Simulation summary

We ran LDA on an Ag atom occupying a Ti lattice site (Ag_Ti) in TiNbGe₂ in Amm2, orthorhombic (doped with 25% silver) and found that its DOS within ~0.4 eV of EF is 0.660 states/eV per atom.
We ran PBEsol on RuRhAgAl in F-43m, cubic and found that its DOS within ~0.4 eV of EF is 1.126 states/eV per atom.
We ran LDA on a neutral Si monovacancy (V_Si) (next to 1 C) in Si₃CGe₂ in P3m1, trigonal (24 atoms/cell) and found that its DOS within ~0.4 eV of EF is 0.241 states/eV per atom.
When Zr₃WCoRuSi₃ in Pm, monoclinic is calculated with PW91, the DOS within ~0.4 eV of EF is 0.505 states/eV per atom and the mixing enthalpy with respect to Amm2 Zr₃WRu₂Si₃ and Amm2 Zr₃WCo₂Si₃ is -0.419 meV/atom.
We ran PBE on a neutral Cu monovacancy (V_Cu) in SrCuP in P6₃/mmc, hexagonal (24 atoms/cell) and found that its DOS within ~0.4 eV of EF is 0.179 states/eV per atom.
When a Ga atom occupying a Re lattice site (Ga_Re) in HgReO₃ in Pm-3m, cubic (1/8 substitution) is calculated with r2SCAN, the DOS within ~0.4 eV of EF is 0.480 states/eV per atom.
We ran PBE+D3(BJ) on neutral interstitial Cu (Cuᵢ) in TaMoS₂Se₂ in P-6m2, hexagonal (24 atoms/cell) and found that its DOS within ~0.4 eV of EF is 0.268 states/eV per atom.
We ran PBEsol on a neutral Fe vacancy (next to 4 Fe and 4 Mn) in MnFe3 in P4/mmm (32-atom cell) and found that its DOS within ~0.4 eV of EF is 1.172 states/eV per atom, its spin polarisation in the vicinity of the Fermi level is 36.68 %, its total spin moment ms of the cell is 54.47 Bohr magnetons and its largest on-site spin moment is 2.398 Bohr magnetons.